First-principles data

According to r2SCAN, BaHfTi3N5 (space group Cmcm) has an enthalpy of formation of -1.71 eV per atom.
According to r2SCAN, intermetallic TiV₂W₄Tl (space group I4/mmm) has a computed band gap Eg of 0.00 eV.